Calculations on RbAlTe2 (space group C2/c) with r²SCAN+D3(BJ) (remark: without LO-TO splitting) yield a highest zone-center phonon frequency of 361 cm⁻¹. With GFN1-xTB (tight binding), we obtain for InB₃N₄ (space group P4̄3m, No. 215) (remark: without LO-TO splitting) a highest zone-center phonon frequency of 892 cm⁻¹. Calculations on In₃N₂P (space group P3m1, No. 156) (uniaxial strain ε = +1% along [112̄0]) with PBEsol (remark: without LO-TO splitting) yield a highest zone-center phonon frequency of 531 cm⁻¹. With PBEsol, we obtain for L12 TiPd3 (space group Pm-3m) (+1% biaxial strain in the (001) plane) (remark: without LO-TO splitting) a highest zone-center phonon frequency of 218 cm⁻¹.